Simulation summary

With r2SCAN, we obtain for ordered Cd0.5Zn0.5Te in Amm2 a reflectance at 589 nm of 35.48 %, a refractive index at 589 nm of 3.855, an extinction coefficient at 589 nm of 0.571, a refractive index at 193 nm of 1.367 and an extinction coefficient at 193 nm of 2.124. With revTPSS, we obtain for BiRuO3 in Pm-3m a reflectance at 589 nm of 49.62 %, a refractive index at 589 nm of 2.048, an extinction coefficient at 589 nm of 2.640, a refractive index at 193 nm of 2.012 and an extinction coefficient at 193 nm of 2.361. Calculations on Pb3Zn3S2Te4 in P4mm with PBEsol yield a reflectance at 589 nm of 50.15 %, a refractive index at 589 nm of 4.516, an extinction coefficient at 589 nm of 2.410, a refractive index at 193 nm of 1.190 and an extinction coefficient at 193 nm of 2.003. Calculations on HfV2WO10 in P4 with r2SCAN (remark: doubtful: two programs disagree under PBEsol) yield a reflectance at 589 nm of 20.14 % and an extinction coefficient at 193 nm of 1.093.